DFT results

compound, case, theory, remark, result
polar o-Hf0.5Zr0.5O2 with 6.25% of the cations replaced by Al and 1.56% of the O sites left vacant as compensation, "(001) thin film under -1% epitaxial strain, equal biaxial, one Hf15Zr15Al2O63 SQS supercell, single-domain, Cartesian 1 along the longest lattice vector of the polar cell, 3 along +P with fluorite as the zero of polarization", PBEsol, not checked against measurements, "piezoelectric constant d33,f of a clamped film (along its normal) -2.34 pm/V"
"Pca2_1 Hf0.5Zr0.5O2:(Al,Ge) with 6.25% Al and 3.12% Ge on the cation sublattice and 1.56% charge-compensating V_O on the O sublattice", "fully relaxed, one Zr15Hf14Al2GeO63 special quasirandom structure (SQS), single-domain, x_1 along the long axis and x_3 along P, with P referenced to fluorite", r2SCAN+rVV10, not checked against measurements, "piezoelectric constant d33,f of a clamped film (along c) -4.80 pm/V"